First-principles data

Crystal & Symmetry & Functional & net magnetic moment μ [μ_B/atom] \\
\hline
Th2OSe3 & P-3m1 & r2SCAN+rVV10 & 0.00 \\
Ba$_{2}$PtO$_{2}$ & I4/mmm & HSE06 & 0.00 \\